DFT results

crystal	symmetry	theory	electron band mass [m_0]
Rb2AcYTe3S	Pm	DFT (PBEsol)	0.49
Ba3CdO4	Cmmm	SOGGA	0.31